Calculated properties

orthorhombic chromium orthovanadate (Cmcm) / Boltzmann equation in r2SCAN+U / share of the lattice thermal conductivity that is tunnelling between modes at 300 K by the Boltzmann equation in r2SCAN+U: 0.83 % / mean width of the phonons, as a share of their frequency, at 300 K by the Boltzmann equation in r2SCAN+U: 0.64 %
Cd2SnGeP4 (I-4) / HSEsol / calculated band gap: 1.48 eV
BaCu2Sn2 (40-1) surface (C2/m) / r2SCAN+rVV10 / work function: 3.34 eV
SrFeSbO6 (P312) / r2SCAN / frequency of the strongest infrared line: 494 cm⁻¹ / strength of the strongest infrared line: 3077 km/mol per formula unit / strength per volume of all the infrared lines: 60.77 km/mol per Å³ / share of the strongest infrared line in the strength of all: 42 % / highest vibration at Γ, without the longitudinal shift: 678 cm⁻¹
Sc2TiO5 (Cmc2_1), gap: HSE06, wavelength: 589, thickness: 500 / an independent-particle absorption spectrum (r2SCAN, shifted to HSE06's gap) / calculated height of the onset of absorption above the band gap: 0.06 eV / refractive index at 589 nm: 2.06 / birefringence at 589 nm: 0.044
zirconium cobalt hydride (Cmcm) / r2SCAN / energy of formation: -0.44 eV per atom
Ti6IrGa (Pm-3) / LDA / bulk modulus: 159 GPa
YCo2In (Pmma) / r2SCAN (remark: the magnetic order is undecided) / largest atomic moment: 1.92 μB / magnetisation: 0.00 T / size of the spin polarisation at Fermi level: 0.00 % / lead of parallel spins over the best other order: -2 meV per magnetic atom